Computed values

hexagonal Mg$_{6}$Y$_{2}$Zr(10-10) [P6/mmm], 7.7 Å thick by v2-sregTM => electron work function 3.8 eV
hexagonal Sc$_{6}$RuGa$_{2}$(10-10) [P-62m], 13.2 Å thick by r2SCAN => electron work function 3.3 eV
cubic TiMnIrZn(110) [F-43m], 4.2 Å thick by r2SCAN+rVV10 (remark: doubtful) => electron work function 4.3 eV
tetragonal Ir$_{3}$RhAl$_{4}$(100) [I4/mmm], 4.2 Å thick by r2SCAN => electron work function 5.0 eV
Zr2MoAu [P4/mmm], (110) surface, 4.8 Å film by optB88-vdW => electron work function 4.2 eV
tetragonal SrRu$_{2}$GeAs(100) [I4mm], 4.2 Å thick by r2SCAN+rVV10 => electron work function 4.0 eV
Sc2Rh3Ga [P-3m1], (10-10) surface, 3.8 Å film by r2SCAN => electron work function 3.9 eV
monoclinic PtV$_{2}$Te$_{6}$ [C2/m], two-dimensional (2D) nanosheet, 2 layers thick by rVV10 => electron work function 4.9 eV